First-principles data

Calculations on a free-standing HfO$_{2}$ slab (parent phase: antipolar orthorhombic Pbca, orientation: (201), cation layers: 8) (orientation given for a 10.0 × 5.2 × 5.0 Å bulk cell, each surface carrying 3 adsorbed H$_{2}$O per 74 Å²) with one-shot HSE06 on r²SCAN+rVV10 orbitals and geometries (remark: this method missed its lab check; sensitive to the arrangement of H; the k-mesh can miss a band edge) yield an IP (bulk VBM, higher-vacuum-level side) of 8.14 eV and an IP (bulk VBM, lower-vacuum-level side) of 7.77 eV.